Computed values

Calculations on B on N's site next to N on B's site in h-BN (P63/mmc) (at the measured lattice, charge -1, spin 1/2, about C1 symmetry, nucleus: B with 2 N at 1.38 to 1.47 Å and 1 B at 1.60 Å, 1.6 Å from the atom with the most spin) with r2SCAN on HSE06 geometries (remark: this charge is never the stable one) yield a nuclear quadrupole coupling constant of ¹¹B of 2.68 MHz and a Voronoi atomic spin population ρ of 0.249 electrons.